Calculations on Al<sub>2</sub>In<sub>4</sub>N<sub>4</sub>AsP [Cm] with DFT (LDA) yield an In<sub>2</sub>AlN<sub>2</sub>P–In<sub>2</sub>AlN<sub>2</sub>As mixing energy (Cm endmembers as reference) of 2.202 meV per atom.